Calculated properties

Crystal	System	Method	Remark	Band-center energy of the second-lowest Ta d level in the majority-spin conduction band, referenced to the VBM [eV]	E − E$_{V}$ at the bottom of the second-lowest majority-spin Ta d conduction-band level [eV]	Upper band edge of the 2nd-lowest Ta d level (majority spin) in the CB above the VB edge [eV]	Occupancy of the second-lowest spin-majority Ta d band inside the conduction band [%]	Second-lowest majority-spin Ta d conduction-band level weight on Ta [%]
rutile GeO$_{2}$ (P42/mnm) with Ta/(Ta+Ge) = 2.08% (7.5×10²⁰ cm⁻³)	periodically repeated neutral dopants, lattice constants fixed at the undoped r2SCAN values, no SOC	TASK on r2SCAN geometries	not checked against measurements	5.54	5.52	5.59	0.0	73
Ta_Zn-doped Zn$_{2}$SnO$_{4}$ (P$_{4122}$) at 6.25% site fraction, 1.5×10²¹ Ta/cm³	periodically repeated neutral dopants, site with 6 O neighbors and point symmetry 1, r2SCAN lattice constants of the pristine host, no SOC	TASK on r2SCAN geometries	not checked against measurements; its carriers are neither clearly free nor bound	5.53	5.07	6.13	0.0	46